With r²SCAN, we obtain for La2ZrTiIr2 (space group Ibam, #72) a resistivity–mean free path product along the worst axis of 17.4 ×10⁻¹⁶ Ω m².
With r²SCAN, we obtain for Hf3CoC (space group Cmcm, #63) a resistivity–mean free path product along the worst axis of 49.8 ×10⁻¹⁶ Ω m².
With r²SCAN, we obtain for La2Pt4Sn3Sb (space group P-4m2) a resistivity–mean free path product along the worst axis of 27.8 ×10⁻¹⁶ Ω m².
Calculations on LaAuGa2 (space group Cmcm, #63) with r²SCAN yield a resistivity–mean free path product along the worst axis of 30.7 ×10⁻¹⁶ Ω m².
With r²SCAN, we obtain for Sr3LaRh8 (space group R3m, #160) a resistivity–mean free path product along the worst axis of 12.3 ×10⁻¹⁶ Ω m².
Calculations on La2Pt2Ga (space group Cmmm) with r²SCAN yield a resistivity–mean free path product along the worst axis of 18.7 ×10⁻¹⁶ Ω m².
Calculations on Cr2MnSi (space group Immm, #71) with r²SCAN yield a resistivity–mean free path product along the worst axis of 39.5 ×10⁻¹⁶ Ω m².
With r²SCAN, we obtain for La2Ni3RuGa4 (space group P-4m2, #115) a resistivity–mean free path product along the worst axis of 28.9 ×10⁻¹⁶ Ω m².
With r²SCAN, we obtain for VZn (space group P4/mmm) a resistivity–mean free path product along the worst axis of 15.2 ×10⁻¹⁶ Ω m².
Calculations on Cu5PdS4 (space group Pmmn, #59) with r²SCAN yield a resistivity–mean free path product along the worst axis of 24.9 ×10⁻¹⁶ Ω m².
With r²SCAN, we obtain for La2Ni3ZnGe4 (space group P-4m2, #115) a resistivity–mean free path product along the worst axis of 29.5 ×10⁻¹⁶ Ω m².
Calculations on MgAg2Au (space group I-4m2) with r²SCAN yield a resistivity–mean free path product along the worst axis of 9.61 ×10⁻¹⁶ Ω m².
With r²SCAN, we obtain for TiNb3Ga2C2 (space group P3m1, #156) a resistivity–mean free path product along the worst axis of 37.0 ×10⁻¹⁶ Ω m².
Calculations on La2Pd4InGa3 (space group P-4m2, #115) with r²SCAN yield a resistivity–mean free path product along the worst axis of 29.2 ×10⁻¹⁶ Ω m².
Calculations on YScCTe (space group P6_3mc, #186) with r²SCAN yield a resistivity–mean free path product along the worst axis of 114 ×10⁻¹⁶ Ω m².
Calculations on NbPd6Sb (space group P4/mmm, #123) with r²SCAN yield a resistivity–mean free path product along the worst axis of 17.0 ×10⁻¹⁶ Ω m².